Crystal, Space group, Theory, Result
monoclinic Cu2NiSnS4 (CNTS), C2, r²SCAN, net moment 0.00 μB per atom
rhombohedral Y2MgNiO6, R-3, r²SCAN+U, shear modulus 74.1 GPa; Young's modulus 193 GPa; Poisson ratio 0.30; density 5.60 g/cm³; hydrostatic bulk modulus 163 GPa; universal anisotropy index 1.2
monoclinic MgAgInSn, Cm, r²SCAN, states at Fermi level with spin-orbit coupling 0.31 per eV per atom
triclinic NpPuO6, P-1, r²SCAN+rVV10 shifted to the HSE06 gap, calculated onset above band gap 0.13 eV; onset of direct absorption at 10 per μm 2.54 eV; direct absorption at 589 nm 0.00 per μm; efficiency of an ideal solar cell 0.5 μm thick by direct absorption 8.2 %